Calculated properties

With rev-vdW-DF2//r2SCAN+rVV10, we obtain for the reaction Ga* + AlCl3(g) → [1 Al in Ga's place]* + GaCl3(g) at a top Ga atom (originally bonded to 3 O) on bare (010) face of beta-phase Ga2O3 (1.37 nm² cell) (remark: not checked against measurements; the surface is metastable, as it has a lower form) a calculated reaction energy of the conversion reaction of -1.15 eV.
Calculations on the gas-phase reaction RhCp(C4H6) → Rh(C4H6) + Cp (C4H6: butadiene) with a collision-limit estimate on PBE0-D3(BJ) (remark: not checked against measurements) yield a log10 of the upper limit to the high-pressure-limit rate constant (s⁻¹) at 200 °C of -25.8, a log10 of the upper limit to the high-pressure-limit rate constant (s⁻¹) at 300 °C of -17.6 and a log10 of the upper limit to the high-pressure-limit rate constant (s⁻¹) at 400 °C of -11.9.